Simulation summary

[r2SCAN with HSE06 band edges] Zn4SeS3 [P-43m], Ge on Zn's site, an ordered alloy (remark: a charge may not be stable; the host's gap may be too narrow): E(+2/+1) - E_VBM = 1.30 eV, E_CBM - E(+2/+1) = 1.73 eV, E(+1/0) - E_VBM = 1.43 eV, E_CBM - E(+1/0) = 1.61 eV
[r2SCAN+rVV10 with HSE06 band edges + a hydrogenic model with r2SCAN's band mass] alpha-Bi₂Te₃, Mgᵢ (remark: a lower state may be missing; spin-orbit coupling matters here, and is left out; this method missed its lab check): E(+2/+1) - E_VBM = 0.84 eV, E_CBM - E(+2/+1) = 0.00 eV, E(+1/0) - E_VBM = 0.84 eV, E_CBM - E(+1/0) = 0.00 eV
[DD-r2SCAN] 4H-SiC, nearest-neighbor Sc_Si–O_C pair, lowest formation energy configuration for each q (remark: not checked against measurements): E(+1/0) - E_VBM = 2.58 eV, d(E_T − E_V)/dp, +1/0 level = 23 meV/GPa, pressure coefficient of the (+1/0) transition level relative to the conduction band, as depth below the CBM = -20 meV/GPa
[HSE06] tetragonal ordered In₀.₅Al₀.₅P [P-4m2, #115], Asᵢ (remark: a lower state may be missing; this method missed its lab check): E(+1/0) - E_VBM = 1.18 eV, E_CBM - E(+1/0) = 1.09 eV, E(0/-1) - E_VBM = 1.55 eV, E_CBM - E(0/-1) = 0.71 eV
[HSE06] Sc adatom on free-standing monolayer 2H-MoSe₂ (remark: such values missed their lab check): E(+2/+1) - E_VBM = 0.43 eV, E_CBM - E(+2/+1) = 1.54 eV, position of the +2/+1 defect transition level relative to E_vac = -5.29 eV
[r2SCAN] wurtzite GaN [P6₃mc, #186], nearest-neighbor Fᵢ–Sn_Ga pair, lowest formation energy configuration for each q (remark: one charge would lose its carrier to a band; not checked against measurements): E(+1/0) - E_VBM = -0.30 eV, d(E_T − E_V)/dp, +1/0 level = -21 meV/GPa, pressure coefficient of the (+1/0) transition level relative to the conduction band, as depth below the CBM = 56 meV/GPa
[HISS] zinc-blende InP [F-43m, #216], Pd_In, total magnetization (μB): 2 for q = -1, 1 for q = -2 (remark: the spin is unsure; this method missed its lab check): E(-1/-2) - E_VBM = 1.41 eV, E_CBM - E(-1/-2) = 0.32 eV
[HSE06] monoclinic ordered Ga₀.₁₂₅Al₀.₈₇₅N [Cm, #8], Re_Al, ordered alloy, Wyckoff position 4b, coordinated by 4 N at an average distance of 1.89 Å (remark: spin-orbit coupling matters here, and is left out; less sure for a partly filled d or f shell; the host's gap may be too narrow): E(0/-1) - E_VBM = 4.33 eV, E_CBM - E(0/-1) = 0.90 eV, E(-1/-2) - E_VBM = 4.89 eV, E_CBM - E(-1/-2) = 0.34 eV
[HSE06] C on S's site beside C on S's site in the same plane in free-standing monolayer 2H-WS2 (remark: such values missed their lab check): E(+1/0) - E_VBM = -0.21 eV, E_CBM - E(+1/0) = 2.57 eV, position of the +1/0 defect transition level relative to E_vac = -6.32 eV, E(0/-1) - E_VBM = 1.34 eV, E_CBM - E(0/-1) = 1.02 eV, position of the 0/-1 defect transition level relative to E_vac = -4.77 eV
[HSE06] fluorite CaF₂, nearest-neighbor Va_F–O_F pair, lowest formation energy configuration for each q (remark: not checked against measurements): E(+1/0) - E_VBM = 3.72 eV, d(E_T − E_V)/dp, +1/0 level = -11 meV/GPa, pressure coefficient of the (+1/0) transition level relative to the conduction band, as depth below the CBM = 87 meV/GPa
[DD-r2SCAN] baddeleyite (ZrO₂), Mg_Zr, total magnetization (μB): 0 for q = 0, 1 for q = -1 (remark: one charge is never the lowest (negative U)): E(0/-1) - E_VBM = 1.85 eV, E_CBM - E(0/-1) = 4.16 eV
[r2SCAN with HSE06 band edges] C-type La₂O₃, Pdᵢ (remark: a lower state may be missing; less sure for a partly filled d or f shell; r2SCAN misplaces the host's 4f levels; an unsure finite-size correction; a charge may not be stable; the host's gap may be too narrow): E(+4/+3) - E_VBM = 1.00 eV, E_CBM - E(+4/+3) = 3.92 eV
[r2SCAN with HSE06 band edges] ordered Hf₀.₅Zr₀.₅O₂ [P2₁, #4], Rh_Zr, ordered alloy (remark: less sure for a partly filled d or f shell; the host's gap may be too narrow): E(+2/+1) - E_VBM = 0.80 eV, E_CBM - E(+2/+1) = 4.91 eV, E(+1/0) - E_VBM = 1.34 eV, E_CBM - E(+1/0) = 4.37 eV, E(0/-1) - E_VBM = 2.08 eV, E_CBM - E(0/-1) = 3.63 eV
[HSE06 + a hydrogenic model with r2SCAN's band mass] Ta3N5 [Cmcm], Se on N's site, on the 8f site with 3 Ta neighbours at a mean 2.01 Å (remark: this method missed its lab check): E(+1/0) - E_VBM = 2.27 eV, E_CBM - E(+1/0) = 0.00 eV
[HISS] beta-Si₃N₄, nearest-neighbor Ge_Si–C_Si pair, total magnetic moment 0 μB for q = -2 and 1 μB for q = -3, metastable configuration at q = -2 (remark: one charge is never the lowest (negative U); this method missed its lab check): E(-2/-3) - E_VBM = 5.75 eV, E_CBM - E(-2/-3) = 0.87 eV
[DD-RSH-CAM] monoclinic As₂Se₃ [C2/m, #12], Ptᵢ (remark: a lower state may be missing; spin-orbit coupling matters here, and is left out; less sure for a partly filled d or f shell; this method missed its lab check): E(+2/0) - E_VBM = 0.39 eV, E_CBM - E(+2/0) = 0.55 eV, E(0/-2) - E_VBM = 0.58 eV, E_CBM - E(0/-2) = 0.36 eV
[HSE06] fluorine substituting for selenium in a free-standing black-phosphorus-like puckered GeSe monolayer (remark: the defect holds the carrier little better than the perfect sheet does; the same atoms are lower as another defect; an unsure charge correction; such values missed their lab check): E(-1/-2) - E_VBM = 2.14 eV, E_CBM - E(-1/-2) = -0.23 eV, position of the -1/-2 defect transition level relative to E_vac = -2.98 eV
[DD-RSH-CAM] inverse spinel Zn₂SnO₄ [P4₁22, #91], Be_Sn (remark: the host's gap may be too wide): E(+2/+1) - E_VBM = 1.95 eV, E_CBM - E(+2/+1) = 2.83 eV, E(-1/-2) - E_VBM = 2.87 eV, E_CBM - E(-1/-2) = 1.91 eV
[DD-r2SCAN] corundum (Al₂O₃), nearest-neighbor Ga_Al–C_O pair, lowest formation energy configuration for each q (remark: not checked against measurements): E(-1/-2) - E_VBM = 6.64 eV, d(E_T − E_V)/dp, -1/-2 level = 31 meV/GPa, pressure coefficient of the (-1/-2) transition level relative to the conduction band, as depth below the CBM = 19 meV/GPa
[DD-RSH-CAM + a hydrogenic model with r2SCAN's band mass] galena (PbS) [Fm-3m, #225], Bi_Pb (remark: spin-orbit coupling matters here, and is left out; this method missed its lab check): E(+1/0) - E_VBM = 0.59 eV, E_CBM - E(+1/0) = 0.00 eV
[HSE06] diamond cubic Si [Fd-3m], As on Si's site next to interstitial Ni, net spin 0 μB at charge +1 and 1 μB at charge 0 (remark: the pair isn't bound at some charges; depends on the cell's size): E(+1/0) - E_VBM = 1.11 eV, E_CBM - E(+1/0) = 0.03 eV
[HISS] rutile GeO2 [P42/mnm], Os on Ge's site, net spin 0 μB at charge +2 and 1 μB at charge +1 (remark: a lower electronic state was found; this method missed its lab check): E(+2/+1) - E_VBM = 1.10 eV, E_CBM - E(+2/+1) = 3.94 eV
[r2SCAN+rVV10 on r2SCAN geometries] an extra W atom in amorphous Si2N2O, mean over cells' lowest sites (remark: not checked against measurements; a learned potential made the glass; the guest binds to a flaw of the glass in some cells): E(+2/+1) - E_VBM = 0.67 eV, E(+1/0) - E_VBM = 1.58 eV
[r2SCAN] rutile SnO2 [P42/mnm], Os on Sn's site, net spin 1 μB at charge +3 and 0 μB at charge +2 (remark: one charge would lose its carrier to a band; this method missed its lab check): E(+3/+2) - E_VBM = -0.40 eV, E_CBM - E(+3/+2) = 2.18 eV
[HSE06] antimonselite (Sb₂Se₃), Zr_Sb, Wyckoff 4c, CN = 5 (Se), d_avg = 2.84 Å (remark: less sure for a partly filled d or f shell; this method missed its lab check): E(+1/-1) - E_VBM = 1.16 eV, E_CBM - E(+1/-1) = 0.29 eV
[HSEsol] alpha-quartz SiO₂ [P3₂21, #154], nearest-neighbor Fᵢ–Al_Si pair, lowest formation energy configuration for each q (remark: the pair may not be bound; not checked against measurements): E(-1/-2) - E_VBM = 3.43 eV, d(E_T − E_V)/dp, -1/-2 level = 6 meV/GPa, pressure coefficient of the (-1/-2) transition level relative to the conduction band, as depth below the CBM = 98 meV/GPa
[rev-vdW-DF2] W_Te in free-standing monolayer 2H-MoTe₂ (remark: such values missed their lab check): E(+2/+1) - E_VBM = -0.29 eV, E_CBM - E(+2/+1) = 1.40 eV, position of the +2/+1 defect transition level relative to E_vac = -5.38 eV, E(+1/0) - E_VBM = 0.17 eV, E_CBM - E(+1/0) = 0.93 eV, position of the +1/0 defect transition level relative to E_vac = -4.91 eV
[HSE06] normal spinel MgAl₂O₄, Wᵢ (remark: a lower state may be missing; spin-orbit coupling matters here, and is left out; less sure for a partly filled d or f shell; the host's gap may be too narrow; this method missed its lab check): E(-1/-2) - E_VBM = 6.74 eV, E_CBM - E(-1/-2) = 0.44 eV
[HSE06] tetragonal ZrSiO₄ [I4₁/amd, #141], Al_Si, total magnetization (μB): 1 for q = 0, 0 for q = -1 (remark: the same atoms are lower as another defect): E(0/-1) - E_VBM = 0.62 eV, E_CBM - E(0/-1) = 5.84 eV
[r2SCAN+rVV10 with HSE06 band edges] Ge4SeS3 [P-1], In on Ge's site, an ordered alloy, on the 2i site with 3 S neighbours at a mean 2.44 Å (remark: this method missed its lab check): E(0/-1) - E_VBM = 0.61 eV, E_CBM - E(0/-1) = 1.01 eV
[HSE06] cubic ordered Mg₀.₁₂₅Zn₀.₈₇₅Se [F-43m, #216], Feᵢ, ordered alloy (remark: a lower state may be missing; less sure for a partly filled d or f shell; the host's gap may be too narrow; this method missed its lab check): E(+2/+1) - E_VBM = 1.29 eV, E_CBM - E(+2/+1) = 1.21 eV
[HSE06 + a hydrogenic model with r2SCAN's band mass] zinc-blende ZnSe [F-43m], interstitial Ag (remark: a lower state may be missing; less sure for a partly filled d or f shell; the host's gap may be too narrow; this method missed its lab check): E(+1/0) - E_VBM = 2.40 eV, E_CBM - E(+1/0) = 0.02 eV